First-principles data

BaMoW2Se3 (P21/m) by HSE06 => calculated band gap 0.00 eV
Al3Cu3Ir (R3m) by SOGGA => volume 13.3 Å³/atom
BaIrSn (P4/nmm) by PBEsol => density of states within about 0.2 eV of the Fermi level 0.662 states/eV per atom
AlIn5Sb6 (C222) by HSE06 => calculated smallest direct gap 0.550 eV